{"formula": "single Re atom on freestanding 1H-MoS₂ monolayer with two adjacent S column vacancies (four S atoms missing)", "xc": "RPBE on r²SCAN+rVV10 geometries", "remark": "the same calculation in r2SCAN+rVV10 missed its lab check; at its deepest site the atom has taken the place of one Mo, which it pushed off", "binding strength at the deepest site, measured from the isolated atom (positive if bound) [eV]": 4.88, "lowest-energy-site energy with respect to an adatom on the pristine monolayer [eV]": -3.91}
{"formula": "free-standing (110)-cut membrane of rutile-structured GeO₂ (P42/mnm) comprising 6 cationic layers", "case": "2×1 cell, bare, 1 Hf_Ge per 36 Å² cell, dopants in the outermost cation layer", "xc": "r²SCAN on r²SCAN+rVV10 geometries", "remark": "the same calculation in r2SCAN+rVV10 missed its lab check", "segregation energy from the film's middle (negative if favorable) [eV per Hf]": -0.214}